Simulation summary

Task: estimate the DD-RSH-CAM result for silicon on the tellurium site in rhombohedral bismuth(III) telluride (R3̄m, rhombohedral) (Wyckoff position 6c, coordinated by 3 Bi and 2 Te at 3.36 Å on average).
Answer: nearest-neighbour distance d_NN of Si (neighbour: Te), charge +4 2.63 Å, off-center distance of the Si dopant, charge state +4 2.23 Å, nearest-neighbour distance d_NN of Si (neighbour: Te), charge 0 2.64 Å and off-center distance of the Si dopant, charge state 0 0.26 Å